* Sn₂Ag in No. 225: DFT-PBEsol volume 24.8 Å³ per atom
* CuGeAl2S5 in P3m1: DFT (LDA) volume 16.6 Å³ per atom